When Mg on Ga's site near the interface of amorphous HfO2 on amorphous InGa3Zn2O8 (0.5 Å into the amorphous InGa3Zn2O8 from interface 2, at a site bonded to 4 O) is calculated with HSE (remark: one site in one model; a metastable level; involves a charge at which the stack's own anions bond to each other; this method missed its lab check), the E_t − E_v (+1/0), a-InGa3Zn2O8 is 1.83 eV, the E_C − E_t (+1/0, a-InGa3Zn2O8) is 1.03 eV, the E_t − E_v (+1/0), a-HfO2 is 1.75 eV and the E_C − E_t (+1/0, a-HfO2) is 3.80 eV.